Calculated properties

HSE06 run on baddeleyite (zirconia), chromium atom occupying a zirconium lattice site (Cr_{Zr}), charge -1, spin 3/2, about C1 symmetry, nucleus: O with 1 Cr at 2.05 Å and 2 Zr at 2.06 to 2.14 Å, 2.05 Å from the atom with the most spin finished: principal ¹⁷O hyperfine value (smallest in size) = 1.86 MHz, principal ¹⁷O hyperfine value (middle in size) = 2.84 MHz, principal ¹⁷O hyperfine value (largest in size) = 6.07 MHz, core-polarization part of the isotropic ¹⁷O hyperfine coupling = -0.32 MHz
HSE06 run on monoclinic HfO2 in P21/c, Ba on Hf's site next to Ba on Hf's site, charge -1, spin 1/2, about C1 symmetry, nucleus: O with 1 O at 2.01 Å and 3 Hf at 2.07 to 2.28 Å, 2.01 Å from the atom with the most spin (remark: this charge is never the stable one) finished: principal ¹⁷O hyperfine value (smallest in size) = -23.1 MHz, principal ¹⁷O hyperfine value (middle in size) = -24.3 MHz, principal ¹⁷O hyperfine value (largest in size) = -235 MHz, core-polarization part of the isotropic ¹⁷O hyperfine coupling = 60.5 MHz